CdMgSSe (space group Pmn2₁), (100)-oriented surface, 10.4-Å-thick slab by HSEsol → electron affinity χ 3.63 eV
BiKTe₂ (space group R3̄m), (112̄0)-oriented surface, 6.8-Å-thick slab by HSE12 → electron affinity χ 3.44 eV